At the GGA-PBEsol level, the GaTaO<sub>4</sub> (110) surface in I4<sub>1</sub>/amd, tetragonal (9.1 Å film) shows a CBM depth below vacuum of 4.24 eV. According to PBEsol+D3(BJ), the chalcopyrite AgAlTe<sub>2</sub> (110) surface (13.2 Å film) has a CBM depth below vacuum of 3.80 eV. At the vdW-DF-cx level, the (110) surface of GeSiO4 in C2221 (5.1 Å film) shows a CBM depth below vacuum of 4.44 eV. According to LDA, an ultrathin sheet of CdPbO<sub>2</sub> in P4mm, tetragonal (4 layers) (remark: doubtful) has a CBM depth below vacuum of 2.90 eV. At the GGA-PBE level, the Ga<sub>2</sub>AlSb<sub>3</sub> (100) surface in Imm2, orthorhombic (8.8 Å film) shows a CBM depth below vacuum of 3.94 eV. According to HSE06@PBE, the (111) surface of fluorite CdF2 in Fm-3m (12.5 Å film) has a CBM depth below vacuum of 4.69 eV. As measured, CdF2 (fluorite, Fm-3m) has an electron affinity of 4 eV (single crystal, photoemission yield). According to rev-vdW-DF2, a 2D sheet of monoclinic GeBiSbTe4 in P21/m, monoclinic (number of layers: 2) has a CBM depth below vacuum of 4.39 eV. According to PBE0@PBE, the (10-10) surface of 4H-SiC in P63mc (10.7 Å film, hydrogen-capped) has a CBM depth below vacuum of 1.74 eV. According to r2SCAN+rVV10, an ultrathin sheet of ZrPI (remark: doubtful) has a CBM depth below vacuum of 4.83 eV. At the GGA-PBEsol level, the monoclinic HfO<sub>2</sub> (010) surface (10.3 Å film) shows a CBM depth below vacuum of 1.74 eV. Experiment gives HfO2 (phase not stated) an electron affinity of 2.7 eV. At the GGA-PBEsol level, the In<sub>2</sub>GaAl<sub>3</sub>P<sub>3</sub>As<sub>3</sub> (010) surface in Cm, monoclinic (6.1 Å film) shows a CBM depth below vacuum of 4.82 eV. According to GGA-PBE, an ultrathin sheet of Bi<sub>6</sub>Se<sub>2</sub>STe<sub>6</sub> has a CBM depth below vacuum of 3.73 eV. According to HSE06@PBE, the (010) surface of GaNbO4 in Cmmm (13.4 Å film) has a CBM depth below vacuum of 4.60 eV. At the LDA level, the SnGeTe<sub>2</sub> (010) surface in Cm, monoclinic (6.4 Å film) shows a CBM depth below vacuum of 4.46 eV. According to WC, the Li<sub>3</sub>Cl<sub>2</sub>I (110) surface in I4/mmm, tetragonal (13.7 Å film) has a CBM depth below vacuum of 1.48 eV. At the GGA-PBEsol level, a sheet of ZnGa2S4 shows a CBM depth below vacuum of 4.04 eV.